DFT results

- cubic boron arsenide, Bi_As defect: DD-RSH-CAM nearest-neighbour Bi–B distance, charge state 0 2.23 angstrom, Bi dopant offset from the lattice site at q = 0 0.01 angstrom